Computed values

r2SCAN+U run on monoclinic CaLaCrTaO6 (Pc) finished: convex hull distance ΔE_hull = 70 meV/atom, mass density = 6.56 g/cc, formation enthalpy with spin-orbit coupling = -3.207 eV/atom